* RbLiTa2O6 (P4/mmm): TPSS calculated energy band gap 2.26 eV
* monoclinic BaSrTe2O6 (Pm), biaxially strained by +3% in the (001) plane, cell otherwise fixed: DFT (LDA) avg. NN distance r_NN 2.048 Å, shortest center-to-vertex distance in the O coordination polyhedron 1.886 Å, maximum distance from O to its first-shell neighbors 1.902 Å